{"compound": "reaction Rh(cod)(Cp)* → Rh(Cp)* + cod* on Rh(111) precovered with 3.8 NH per nm²", "system": "1.57 nm² cell, cod: 1,5-cyclooctadiene", "method": "rev-vdW-DF2", "remark": "this method missed its lab check on clean surfaces' barriers; DFT didn't follow the whole path; it binds differently on the clean surface; the clean surface's value is doubtful", "difference in gas-referenced transition-state energy between the covered and clean surfaces (covered − clean) [eV]": 0.76}
{"compound": "reaction Ru(tmm)(CO)3* → Ru(tmm)(CO)2* + CO* on Ru(0001) precovered with 3.1 tmm per nm²", "system": "1.59 nm² cell, tmm: trimethylenemethane", "method": "RPBE//rev-vdW-DF2", "remark": "getting through the layer probably has a higher barrier; it binds differently on the clean surface; the clean surface's value is doubtful", "difference in gas-referenced transition-state energy between the covered and clean surfaces (covered − clean) [eV]": 4.80}
{"compound": "SiBr₂(a) → SiBr(a) + Br(a) on Si-terminated C54-TiSi₂(111) with 17.6 atoms/nm² of predeposited Si", "system": "surface cell area 1.36 nm²", "method": "r2SCAN+rVV10//rev-vdW-DF2", "remark": "the same calculation in rev-vdW-DF2 missed its lab check on clean surfaces' barriers; the layer has a lower arrangement that the search missed; the barrier may be far too high, as the path may not begin at the reactant's lowest pose; the surface itself rearranges; the layer rearranges into a lower form than its reference; the search may have missed a lower arrangement of the layer; the clean surface's value is doubtful", "difference in gas-referenced transition-state energy between the covered and clean surfaces (covered − clean) [eV]": -0.99}
{"compound": "reaction Ru(chd)(CO)3* → Ru(chd)(CO)2* + CO* on Ru/Si-terminated CsCl-type RuSi(110) precovered with 12.9 Si per nm²", "system": "1.7 nm² cell, chd: 1,3-cyclohexadiene", "method": "optB88-vdW//rev-vdW-DF2", "remark": "the same calculation in rev-vdW-DF2 missed its lab check on clean surfaces' barriers; the clean surface's value is doubtful; it binds differently on the clean surface", "difference in gas-referenced transition-state energy between the covered and clean surfaces (covered − clean) [eV]": 0.66}
{"compound": "surface reaction *HBr → *Br + *H on the Mo(110) surface already carrying 3.6 bromine atoms per nm²", "system": "surface cell area 1.12 nm²", "method": "rev-vdW-DF2", "remark": "this method missed its lab check on clean surfaces' barriers; the saddle is mainly another motion than the bond's breaking; the clean surface's value is doubtful", "difference in gas-referenced transition-state energy between the covered and clean surfaces (covered − clean) [eV]": -0.08}
{"compound": "Al(C₂H₅)₃* → Al(C₂H₅)₂* + C₂H₅* on acac-precovered, Al-terminated θ-CuAl₂(001) (2.2 acac/nm²)", "system": "1.83 nm² cell, acac: acetylacetonate", "method": "rev-vdW-DF2", "remark": "this method missed its lab check on clean surfaces' barriers; the layer has a lower arrangement that the search missed; the surface itself rearranges; the layer rearranges into a higher form than its reference, and a lower one may exist; only an estimate, as no saddle converged; it binds differently on the clean surface; the clean surface's cell may differ in width", "difference in gas-referenced transition-state energy between the covered and clean surfaces (covered − clean) [eV]": 0.77}
{"compound": "reaction Ir(MeCp)(chd)* → Ir(cyclo[CH2CHCHCHCHCH])(MeCp)* + H* on Ir(111) precovered with 1.2 (MeCp) per nm²", "system": "1.61 nm² cell, chd: 1,3-cyclohexadiene", "method": "r2SCAN+rVV10//rev-vdW-DF2", "remark": "the same calculation in rev-vdW-DF2 missed its lab check on clean surfaces' barriers; it binds differently on the clean surface", "difference in gas-referenced transition-state energy between the covered and clean surfaces (covered − clean) [eV]": 0.25}
{"compound": "reaction AlH3(N(CH3)3)* → AlH3* + N(CH3)3* on Al/Ni-terminated NiAl(110) precovered with 6.4 Cl per nm²", "system": "surface cell area 0.94 nm²", "method": "optB88-vdW//rev-vdW-DF2", "remark": "the same calculation in rev-vdW-DF2 missed its lab check on clean surfaces' barriers; the search may have missed a lower arrangement of the layer; only an estimate, as no saddle converged; the clean surface's value is doubtful", "difference in gas-referenced transition-state energy between the covered and clean surfaces (covered − clean) [eV]": -0.04}
{"compound": "the reaction Si2H6* → 2 SiH3* on Si-terminated tetragonal MoSi2(112) precovered with 7.3 O per nm²", "system": "1.24 nm² cell", "method": "r2SCAN+rVV10//rev-vdW-DF2", "remark": "the same calculation in rev-vdW-DF2 missed its lab check on clean surfaces' barriers; the layer has a lower arrangement that the search missed; the surface itself rearranges; counts from the reactant's rearranged layer; may include a further rebuilding of the surface; DFT didn't follow the whole path", "difference in gas-referenced transition-state energy between the covered and clean surfaces (covered − clean) [eV]": -0.17}
{"compound": "CH₂CHCH₂* dissociation to CH₂CHCH* and H* on the Co/Si-terminated CoSi(100) surface with 13.7 preadsorbed Si atoms per nm²", "system": "surface cell area 1.17 nm²", "method": "rev-vdW-DF2", "remark": "this method missed its lab check on clean surfaces' barriers; the barrier may be far too high, as the path may not begin at the reactant's lowest pose", "difference in gas-referenced transition-state energy between the covered and clean surfaces (covered − clean) [eV]": 0.50}
{"compound": "SiH₂Cl₂* dissociation to SiHCl₂* and H* on the Ni/Si-terminated NiSi(111) surface with 2.6 preadsorbed Si atoms per nm²", "system": "surface cell area 1.16 nm²", "method": "rev-vdW-DF2", "remark": "this method missed its lab check on clean surfaces' barriers; it binds differently on the clean surface", "difference in gas-referenced transition-state energy between the covered and clean surfaces (covered − clean) [eV]": 0.12}
{"compound": "reaction Ti(CH3CH(CH3)O)4* → Ti(CH3CH(CH3)O)3(CH3C(CH3)O)* + H* on Al-terminated Al3Ti(110) precovered with 5.9 CH3 per nm²", "system": "surface cell area 1.87 nm²", "method": "rev-vdW-DF2", "remark": "this method missed its lab check on clean surfaces' barriers; the barrier may be too low, as DFT didn't follow the whole path; it binds differently on the clean surface", "difference in gas-referenced transition-state energy between the covered and clean surfaces (covered − clean) [eV]": 2.39}